Simulation summary

compound	space group	system	functional	remark	result
Ti12FeCo3	C2/m	-3% biaxial strain in the (001) plane	EAM (force field)	-	energy relative to the unstrained cell 23.70 meV/atom; mean in-plane stress, positive in tension -8.248 GPa
delafossite ScCuO$_{2}$	R$\bar{3}$m, No. 166	(0001)-plane biaxial strain: +4.5%	TPSS	-	energy relative to the unstrained cell 32.41 meV/atom; mean in-plane stress, positive in tension 8.674 GPa
In$_{2}$Ti$_{2}$O$_{7}$	C2/m, No. 12	(001)-plane biaxial strain: -2%	r²SCAN	-	energy relative to the unstrained cell 8.006 meV/atom; mean in-plane stress, positive in tension -4.504 GPa
In6TaVO8	Pmm2	+1.6% biaxial strain in the (001) plane	r²SCAN	-	energy relative to the unstrained cell 1.712 meV/atom; mean in-plane stress, positive in tension 0.958 GPa
PtPd$_{2}$Al	Fmmm, No. 69	-1% [100] uniaxial strain	EAM (force field)	doubtful	energy relative to the unstrained cell 0.502 meV/atom; uniaxial stress, positive in tension -1.044 GPa
cubic LaAlO3	Pm-3m	+2% biaxial strain in the (001) plane	LDA	-	energy relative to the unstrained cell 10.09 meV/atom; mean in-plane stress, positive in tension 7.822 GPa
Pd$_{2}$Co$_{3}$Pt$_{2}$Ni	I$\bar{4}$m2, No. 119	(100)-plane biaxial strain: +1.5%	r²SCAN	doubtful	energy relative to the unstrained cell 1.773 meV/atom
Sc$_{4}$ZrAg	P4/mmm, No. 123	(001)-plane biaxial strain: +0.8%	MACE-MPA-0 (machine-learned potential)	-	energy relative to the unstrained cell 0.577 meV/atom; mean in-plane stress, positive in tension 0.494 GPa
Zr$_{5}$Te$_{4}$	I4/m, No. 87	biaxially strained by +1.6% in the (001) plane, cell otherwise fixed	SevenNet-0 (machine-learned potential)	-	energy relative to the unstrained cell 4.579 meV/atom; mean in-plane stress, positive in tension 1.854 GPa
cubic cesium lead trichloride	Pm$\bar{3}$m, No. 221	+1% [110] uniaxial strain	PBEsol	-	energy relative to the unstrained cell 0.151 meV/atom; uniaxial stress, positive in tension 0.164 GPa
hcp Al	P63/mmc	+1.6% uniaxial strain along [0001]	OFR2	doubtful: the k-mesh, or the interpolation on it, may be too coarse	energy relative to the unstrained cell 2.732 meV/atom; uniaxial stress, positive in tension 2.564 GPa
α′-Ag$_{3}$In	Pm$\bar{3}$m, No. 221	+3.6% [111] uniaxial strain	PET-OMat-S (machine-learned potential)	-	energy relative to the unstrained cell 5.486 meV/atom; uniaxial stress, positive in tension 2.407 GPa
Ga$_{5}$N$_{4}$P	I$\bar{4}$m2, No. 119	(001)-plane biaxial strain: -0.5%	GFN1-xTB (tight binding)	-	energy relative to the unstrained cell 0.362 meV/atom; mean in-plane stress, positive in tension -0.711 GPa
β-arsenic(III) telluride	R$\bar{3}$m, No. 166	(0001)-plane biaxial strain: +2.25%	r2SCAN+D4	-	energy relative to the unstrained cell 7.712 meV/atom; mean in-plane stress, positive in tension 1.883 GPa
Hf3SiC	Cmcm	-0.8% biaxial strain in the (001) plane	PET-OMAD-S (machine-learned potential)	-	energy relative to the unstrained cell 1.834 meV/atom; mean in-plane stress, positive in tension -2.282 GPa
HfSiSe (hafnium silicon selenide)	P4/nmm, No. 129	(100)-plane biaxial strain: +1%	PBEsol	-	energy relative to the unstrained cell 2.105 meV/atom; mean in-plane stress, positive in tension 2.164 GPa